Calculations on the reaction AlH2(EtCp)* → AlH2* + (EtCp)* on Al-terminated Ni2Al3(10-11) with rev-vdW-DF2 yield a length of the breaking Al-C bond in the transition state of 2.64 Å, a ν‡ (magnitude of the imaginary frequency, fixed slab) of 74 cm^-1, a total net Bader charge of the adsorbed species in the TS geometry of -1.35 e and a change in forward activation energy on including zero-point energy of 0.02 eV.
With rev-vdW-DF2, we obtain for the reaction Al(C2H5)3* → Al(C2H5)2* + C2H5* on Al-terminated Al3Ta(110) precovered with 5.0 I per nm² (1.4 nm² cell) (remark: the saddle has no imaginary mode on a rigid slab) a length of the breaking Al-C bond in the transition state of 3.14 Å, a total net Bader charge of the adsorbed species in the TS geometry of -0.01 e and a change in forward activation energy on including zero-point energy of 0.02 eV.
With rev-vdW-DF2, we obtain for Al(CH₃)₂Cl* → Al(CH₃)Cl* + CH₃* on CH₂CHCH₂-precovered (3.0 nm⁻²) Al/Rh-terminated RhAl(110) (surface cell area 1.01 nm²) (remark: the barrier may be too high, as the path starts above the reactants' lowest state) a length of the breaking Al-C bond in the transition state of 2.64 Å, a ν‡ (magnitude of the imaginary frequency, fixed slab) of 22 cm^-1, a total net Bader charge of the adsorbed species in the TS geometry of 0.22 e and a change in forward activation energy on including zero-point energy of 0.02 eV.
Calculations on Al(CH₃)₂Cl* dissociation to Al(CH₃)Cl* and CH₃* on the Al-terminated Al₃Ti(110) surface at a precoverage of 15.0 F nm⁻² (surface cell area 1.4 nm²) with rev-vdW-DF2 (remark: the layer has a lower arrangement that the search missed; the barrier may be too high, as the path starts above the reactants' lowest state; the surface itself rearranges; the layer rearranges into a higher form than its reference, and a lower one may exist; may include a further rebuilding of the surface) yield a length of the breaking Al-C bond in the transition state of 2.88 Å, a ν‡ (magnitude of the imaginary frequency, fixed slab) of 69 cm^-1, a total net Bader charge of the adsorbed species in the TS geometry of 0.19 e and a change in forward activation energy on including zero-point energy of 0.00 eV.
With rev-vdW-DF2, we obtain for surface reaction Al(C₂H₅)I₂* → AlI₂* + C₂H₅* over Al-terminated D0_23-ZrAl₃(110) (remark: the saddle has no imaginary mode on a rigid slab) a length of the breaking Al-C bond in the transition state of 2.82 Å, a total net Bader charge of the adsorbed species in the TS geometry of -1.34 e and a change in forward activation energy on including zero-point energy of -0.02 eV.